DFT results

Q: What does rev-vdW-DF2//r2SCAN+rVV10 give for the reaction O-H* + MoOCl4 → O-MoOCl3* + HCl at a full inhibitor layer of ethanol (bound by EtOH + OH* → C2H5O* + H2O; 3.4 per nm²) on a-SiO2 slab with 4.1 surface OH per nm² (A = 1.45 nm² per cell) (remark: not checked against measurements; one patch of a glass that a learned potential made; the slab has a lower form)?
A: The transition-state energy (relative to the separated reactants) is 1.27 eV, the activation barrier (from the adsorbed state) is 1.85 eV, the shift of the transition-state energy by the inhibitor (inhibited less uninhibited surface, each at its best site) is 1.55 eV, the reaction energy (from the separated reactants to the adsorbed products) is 0.76 eV and the reaction energy (from the separated reactants to the separated products) is 0.39 eV.

Task: estimate the rev-vdW-DF2//r2SCAN+rVV10 result for the reaction N-H* + HfCpCl3 → N-Hf(C5H5)Cl2* + HCl (HfCpCl3 = trichloro(cyclopentadienyl)hafnium) at a full inhibitor layer of acetic acid (bound by AcOH + NH2* → C2H3O2* + NH3; 4.3 per nm²) on amorphous Si3N4, surface groups: 4.3 NH2/nm² + 4.3 NH/nm² (A = 1.16 nm² per cell) (remark: not checked against measurements; its edge-sharing tetrahedra may be unusually reactive; one patch of a glass that a learned potential made; the slab has a lower form).
Answer: transition-state energy (relative to the separated reactants) 1.00 eV, activation barrier (from the adsorbed state) 1.71 eV, shift of the transition-state energy by the inhibitor (inhibited less uninhibited surface, each at its best site) 1.49 eV and reaction energy (from the separated reactants to the separated products) 0.59 eV

Q: What does optB88-vdW//r2SCAN+rVV10 give for the reaction Hf(NEtMe)4 → C12H31HfN4* + H* (by C-H scission; Hf(NEtMe)4 = tetrakis(ethylmethylamido)hafnium) at a full inhibitor layer of 3-hexyne (bound by hexyne → C6H9* + ½ H2; 3.2 per nm²) on bare Ru(0001) (1.57 nm² cell) (remark: not checked against measurements)?
A: The transition-state energy (relative to the separated reactants) is 1.14 eV, the activation barrier (from the adsorbed state) is 2.20 eV, the shift of the transition-state energy by the inhibitor (inhibited less uninhibited surface, each at its best site) is 3.77 eV and the reaction energy (from the separated reactants to the adsorbed products) is 0.58 eV.

Q: What does r2SCAN+rVV10 give for the reaction Hf(NEtMe)4 → Hf(NEtMe)3* + NEtMe* (Hf(NEtMe)4 = tetrakis(ethylmethylamido)hafnium) at a full inhibitor layer of trimethoxy(propyl)silane (bound by Si(nPr)(OMe)3 → SiC5H13O2* + CH2O* + ½ H2; 2.0 per nm²) on clean W(110) surface (A = 1.48 nm² per cell) (remark: not checked against measurements; from a constrained structure, not a true saddle; the inhibitors move aside, over an unknown barrier)?
A: The transition-state energy (relative to the separated reactants) is 3.25 eV, the activation barrier (from the adsorbed state) is 4.24 eV and the shift of the transition-state energy by the inhibitor (inhibited less uninhibited surface, each at its best site) is 6.52 eV.